Computed values

bare β-Si3N4 (0001) surface, F atom (bonded to Si of the surface; F-surface Si 1.57 Å) of the adsorbed product of the step WF5* → WF4* + F* (earlier: WF6 dissociates at its bond to F), coverage 0.67 per nm² / r2SCAN ΔSCF on r2SCAN+rVV10 geometries (remark: its lab check passed, but had no case like this; the surface is metastable, as it has a lower form; the product may have lower forms) / F 1s BE (vs. E_vac of the adsorbate-free surface, one-point calibration to experiment) 690.85 eV
F-terminated m-HfO2(-111) (18.3 F nm⁻²), surface F atom (bonded to Hf; 0.5 Å below the adsorbate-free surface's top heavy atom) beside intact adsorbed ClF3, coverage 0.76 per nm² / PBEsol ΔSCF on r2SCAN+rVV10 geometries (remark: its lab check passed, but had no case like this; the surface is metastable, as it has a lower form; partly dissociated, with a bond stretched by over 18%; a bond of the surface opens) / F 1s BE (vs. E_vac of the adsorbate-free surface, one-point calibration to experiment) 691.07 eV
bare β-Ga2O3(010), F atom (bonded to Mo; F-Mo 1.81 Å; one of 2 alike) of intact adsorbed MoF6, coverage 0.73 per nm² / HSE06 ΔSCF on r2SCAN+rVV10 geometries (remark: its lab check passed, but had no case like this; the surface is metastable, as it has a lower form; partly dissociated, with a bond stretched by over 18%; at best metastable, as a reacted form is lower; a bond of the surface opens; less sure, as electrons probably drifted into a level that the hole pulls down) / F 1s BE (vs. E_vac of the adsorbate-free surface, one-point calibration to experiment) 691.00 eV
hydroxylated wurtzite ZnO(10-10) (OH_t 3.0 nm⁻², OH_br 3.0 nm⁻², H2O 3.0 nm⁻²), F atom (in F5W; bonded to W) of the adsorbed product of the step O-H* + WF6 → O-WF5* + HF, coverage 0.75 per nm² / r2SCAN ΔSCF on r2SCAN+rVV10 geometries (remark: its lab check passed, but had no case like this; the product may have lower forms; less sure, as electrons probably drifted into a level that the hole pulls down) / F 1s BE (vs. E_vac of the adsorbate-free surface, one-point calibration to experiment) 689.79 eV
GaN/SiO2 heterostructure formed on the polar surfaces of GaN, added F atom (bonded to 1 Ga at 1.78 Å; 0.9 Å into the amorphous SiO2 from the interface at the Ga face (0001) of GaN) at a Ga dangling bond (backed by three N) with added F (charge 0; at the interface at the Ga face (0001) of GaN) in a stack / r2SCAN ΔSCF on HSE06 geometries (remark: atoms' shifts narrowly missed their lab check; one small model of the interface) / F 1s line position on the binding-energy scale (GaN VBM at zero, calibrated to one measured line) 682.31 eV
α-cristobalite-type SiO2(101) with a surface fluorine concentration of 4.9 × 10¹⁸ atoms m⁻², surface F atom (bonded to Si, and to Hf of the adsorbate; level with the adsorbate-free surface's top heavy atom) beside intact adsorbed Hf(NEtMe)4, coverage 0.61 per nm² / r2SCAN ΔSCF on r2SCAN+rVV10 geometries (remark: its lab check passed, but had no case like this) / F 1s BE (vs. E_vac of the adsorbate-free surface, one-point calibration to experiment) 691.75 eV
SiO2 on Si(110), added F atom (bonded to 1 Si at 1.59 Å; 2.0 Å into the amorphous SiO2 from the interface) at a Si dangling bond (backed by two O and one Si) with added F (charge 0; 1.7 Å into the amorphous SiO2 from the interface) in a stack / r2SCAN ΔSCF on HSE06 geometries (remark: atoms' shifts narrowly missed their lab check; one small model of the interface) / F 1s peak position in binding energy (zero at the Si VBM, one-point experimental calibration) 685.82 eV
clean α-Al2O3(0001), F atom (in F3S; bonded to S; F-S 1.56 Å; one of 2 alike) of reacted SF4 (split into F3S (on O) and F (on Al)), coverage 0.73 per nm² / HSE06 ΔSCF on r2SCAN+rVV10 geometries (remark: its lab check passed, but had no case like this; other products may be lower; less sure, as electrons probably drifted into a level that the hole pulls down) / F 1s BE (vs. E_vac of the adsorbate-free surface, one-point calibration to experiment) 693.13 eV
(0001) surface of AlN with three fluorine atoms for every four outermost aluminum atoms, surface F atom (bonded to Al, and to Hf of the adsorbate; 0.2 Å below the adsorbate-free surface's top heavy atom; one of 2 alike) beside intact adsorbed Hf(NMe2)4, coverage 1.00 per nm² / HSE06 ΔSCF on r2SCAN+rVV10 geometries (remark: its lab check passed, but had no case like this; the slab has an unscreened polarization field; partly dissociated, with a bond stretched by over 18%; the slab's own field lowers the top's lines by roughly 0.55 eV against the substrate's; a bond of the surface opens) / F 1s BE (vs. E_vac of the adsorbate-free surface, one-point calibration to experiment) 692.24 eV
bare MgO(100) surface, F atom (bonded to B, and to Mg of the surface; one of 2 alike) of intact adsorbed BF3, coverage 0.71 per nm² / HSE06 ΔSCF on r2SCAN+rVV10 geometries (remark: its lab check passed, but had no case like this) / F 1s BE (vs. E_vac of the adsorbate-free surface, one-point calibration to experiment) 690.88 eV
pristine Pt(111), F atom (bonded to Pt of the surface; one of 2 alike) of reacted NF3 (split into FN (on Pt) and 2 × F (on Pt)), coverage 0.94 per nm² / PBEsol ΔSCF on r2SCAN+rVV10 geometries (remark: its lab check passed, but had no case like this; other products may be lower) / F 1s BE (vs. EF, one-point calibration to experiment) 681.51 eV
bare (001) surface of C54-TiSi2, F atom (bonded to Ti of the surface) of reacted SiMe3F (split into C3H9Si (on Si and Ti) and F (on Ti)), coverage 0.64 per nm² / r2SCAN ΔSCF on r2SCAN+rVV10 geometries (remark: its lab check passed, but had no case like this; the thin slab distorts; the surface is metastable, as it has a lower form; other products may be lower) / F 1s BE (vs. EF, one-point calibration to experiment) 683.83 eV
TiO2(001) (anatase, hydroxylated, terminal OH at 4.7 nm⁻²), F atom (bonded to Ti of the surface; one of 2 alike) of reacted F2 (split into 2 × F (on Ti)), coverage 0.78 per nm² / HSE06 ΔSCF on r2SCAN+rVV10 geometries (remark: its lab check passed, but had no case like this; the real surface's full reconstruction is left out; other products may be lower) / F 1s BE (vs. E_vac of the adsorbate-free surface, one-point calibration to experiment) 689.66 eV
(111)-oriented bixbyite In2O3 with a bare surface, F atom (bonded to 2 In of the surface) of reacted SiF4 (split into F3Si (on O) and F (on In)), coverage 0.56 per nm² / PBEsol ΔSCF on r2SCAN+rVV10 geometries (remark: its lab check passed, but had no case like this; other products may be lower) / F 1s BE (vs. E_vac of the adsorbate-free surface, one-point calibration to experiment) 688.64 eV
pristine Co(0001), F atom (in F4W; bonded to W; one of 2 alike) of the adsorbed product of the step WF5* → WF4* + F* (earlier: WF6 dissociates at its bond to F), coverage 1.19 per nm² / RPBE ΔSCF on r2SCAN+rVV10 geometries (remark: its lab check passed, but had no case like this; the product may have lower forms) / F 1s BE (vs. EF, one-point calibration to experiment) 684.61 eV
bare GaN(10-10), F atom (bonded to B; one of 2 alike) of intact adsorbed BF3, coverage 1.01 per nm² / PBEsol ΔSCF on r2SCAN+rVV10 geometries (remark: its lab check passed, but had no case like this; partly dissociated, with a bond stretched by over 18%) / F 1s BE (vs. E_vac of the adsorbate-free surface, one-point calibration to experiment) 690.49 eV
hydroxylated hexagonal La2O3(0001), with 10.0 OH per nm², F atom (bonded to 3 La of the surface) of reacted ClF3 (split into ClF2 (on La) and F (on La)), coverage 0.83 per nm² / HSE06 ΔSCF on r2SCAN+rVV10 geometries (remark: its lab check passed, but had no case like this; one of several forms of this termination; the surface is metastable, as it has a lower form; other products may be lower; a little less sure, as it converged slowly) / F 1s BE (vs. E_vac of the adsorbate-free surface, one-point calibration to experiment) 687.40 eV
Ge(100)-(2×1), with one SH and one H on each dimer, and every SH on the same side of the row, F atom (in F5W; bonded to W; F-W 1.89 Å) of the adsorbed product of the step S-H* + WF6 → S-WF5* + HF, coverage 0.78 per nm² / r2SCAN ΔSCF on r2SCAN+rVV10 geometries (remark: its lab check passed, but had no case like this; the product may have lower forms; less sure, as electrons probably drifted into a level that the hole pulls down) / F 1s BE (vs. E_vac of the adsorbate-free surface, one-point calibration to experiment) 689.38 eV
4H-SiC/SiO2 heterostructure formed on the polar faces (model no. 4), added F atom (bonded to 1 Si at 1.61 Å; 0.4 Å into the amorphous SiO2 from the interface at the Si face (0001) of 4H-SiC) at a regular C-C bond with added 2 F (charge 0; 0.4 Å into the 4H-SiC from the interface at the Si face (0001) of 4H-SiC) in a stack / r2SCAN ΔSCF on HSE06 geometries (remark: atoms' shifts narrowly missed their lab check; one small model of the interface; a bond of the stack has broken; the named bond stays whole, and another breaks) / F 1s BE (vs. 4H-SiC VBM, calibrated to one measured line) 684.59 eV
monolayer WSe2 capped with amorphous HfO2, added F atom (bonded to 1 Hf at 1.94 Å; 0.1 Å into the monolayer WSe2 from the interface) at a Se vacancy with added 2 F (charge 0; 1.3 Å into the monolayer WSe2 from the interface) in a stack / r2SCAN ΔSCF on HSE06+D3(BJ) geometries (remark: atoms' shifts narrowly missed their lab check; one small model of the interface) / F 1s core binding energy relative to EV of monolayer WSe2, with one-line calibration to experiment 683.38 eV
a-Si2N2O whose surface holds 1.7 NH2, 3.4 OH and 3.4 NH per nm², F atom (bonded to W; one of 6 alike) of intact adsorbed WF6, coverage 0.85 per nm² / HSE06 ΔSCF on r2SCAN+rVV10 geometries (remark: its lab check passed, but had no case like this; one small patch, and a learned potential made the glass; the surface is metastable, as it has a lower form; a bond of the surface opens; less sure, as electrons probably drifted into a level that the hole pulls down) / F 1s BE (vs. E_vac of the adsorbate-free surface, one-point calibration to experiment) 689.59 eV
clean NiSi(010) (Pnma setting, b the shortest axis), F atom (bonded to Si of the surface) of reacted TaF5 (split into F4Ta (on Si) and F (on Si)), coverage 0.89 per nm² / RPBE ΔSCF on r2SCAN+rVV10 geometries (remark: its lab check passed, but had no case like this; the thin slab distorts; the surface is metastable, as it has a lower form; other products may be lower) / F 1s BE (vs. EF, one-point calibration to experiment) 685.05 eV
bare TiN(100) surface, F atom (bonded to Ta) of intact adsorbed TaF5, coverage 0.86 per nm² / PBEsol ΔSCF on r2SCAN+rVV10 geometries (remark: its lab check passed, but had no case like this) / F 1s BE (vs. EF, one-point calibration to experiment) 684.88 eV
pristine monoclinic ZrO2(-111), F atom (bonded to B, and to Zr of the surface; one of 2 alike) of intact adsorbed BF3, coverage 0.75 per nm² / r2SCAN ΔSCF on r2SCAN+rVV10 geometries (remark: its lab check passed, but had no case like this) / F 1s BE (vs. E_vac of the adsorbate-free surface, one-point calibration to experiment) 691.15 eV
orthorhombic Hf0.5Zr0.5O2(100) film on an amorphous SiO2 substrate, added F atom (bonded to 1 Zr at 2.12 Å and 1 Hf at 2.12 Å with an angle of 122°; 0.4 Å into the orthorhombic Hf0.5Zr0.5O2 from the interface) at an O vacancy with added F (charge +1; 0.4 Å into the orthorhombic Hf0.5Zr0.5O2 from the interface) in a stack / PBEsol ΔSCF on HSE06 geometries (remark: atoms' shifts narrowly missed their lab check; one small model of the interface; the alloy is an ordered stand-in) / core-level F 1s binding energy (from the valence band maximum of orthorhombic Hf0.5Zr0.5O2, calibrated to one measured line) 683.37 eV
GeO2/Ge(001) (model 2), added F atom (bonded to 1 Ge at 1.73 Å; 2.5 Å into the amorphous GeO2 from the interface) at a Ge dangling bond (backed by two O and one Ge) with added F (charge 0; 1.7 Å into the amorphous GeO2 from the interface) in a stack / HSE06 ΔSCF (remark: atoms' shifts narrowly missed their lab check; one small model of the interface) / F 1s peak position in binding energy (zero at the Ge VBM, one-point experimental calibration) 684.21 eV
amorphous HfO2 on amorphous SiO2, added F atom (bonded to 1 Si at 1.63 Å and 1 Hf at 2.34 Å with an angle of 124°; 0.1 Å into the amorphous HfO2 from the interface) at an O vacancy with added 2 F (charge 0; 0.5 Å into the amorphous HfO2 from the interface) in a stack / PBEsol ΔSCF on HSE06 geometries (remark: atoms' shifts narrowly missed their lab check; one small model of the interface; includes a wider rearrangement of the stack) / F 1s BE vs. amorphous HfO2 VBM (calibrated to one measured line) 685.78 eV
pristine Pd(111), F atom (in F2N; bonded to N; one of 2 alike) of reacted NF3 (split into F2N (on Pd) and F (on Pd)), coverage 0.95 per nm² / RPBE ΔSCF on r2SCAN+rVV10 geometries (remark: its lab check passed, but had no case like this; other products may be lower) / F 1s BE (vs. EF, one-point calibration to experiment) 684.81 eV